Calculated properties

## Cr7VN8 (P3m1)
SevenNet-0 (machine-learned potential) results
remark: doubtful; without LO-TO splitting
highest zone-center phonon: 573 cm⁻¹

## MgHgO2 (R3m)
SevenNet-l3i5 (machine-learned potential) results
lowest optical phonon at the zone centre (negative if imaginary): 57.81 cm⁻¹

## MgKP (P4/nmm)
PET-OMat-S (machine-learned potential) results
volume: 25.4 Å³ per atom

## Ti3Se4Te2 (P-3m1)
GGA-PBEsol results
density of states within about 0.2 eV of the Fermi level: 0.410 states/eV per atom

## SrAl2HfO6 (P4/mmm), at 1.5 GPa
GGA-PBEsol results
electron effective mass: 0.56 electron masses

## Ni2CoRh (C2/m)
SevenNet-l3i5 (machine-learned potential) results
shear modulus (Hill average): 98.92 GPa
Young's modulus (Hill average): 262.6 GPa
Poisson's ratio (Hill average): 0.327
longitudinal speed of sound in a polycrystal: 6.224 km/s
transverse speed of sound in a polycrystal: 3.153 km/s
elastic Debye temperature: 464.2 K

## AgTl5Se3 (P-62m)
GGA-PBE results
formation energy: -0.22 eV per atom

## V4NbSi3 (I4/mcm), (001)-plane biaxial strain: +1.2%
GGA-PBEsol results
density of states within about 0.4 eV of the Fermi level: 0.760 states/eV per atom
energy relative to the unstrained cell: 5.335 meV/atom
mean in-plane stress, positive in tension: 5.270 GPa

## GaSc3O6 (R3)
GGA-PBE results
electron effective mass: 1.71 electron masses

## NbVW2S4Se4 (P-6m2)
PBE+D3(BJ) results
computed band gap: 0.00 eV

## Zn3MgO4 (Pmm2), P = 5 GPa
GGA-PBEsol results
lowest optical phonon at the zone centre (negative if imaginary): 88.46 cm⁻¹

## Ni3CoSi8 (Pmmm)
PET-MAD-S 1.6 (machine-learned potential) results
lowest optical phonon at the zone centre (negative if imaginary): 143.8 cm⁻¹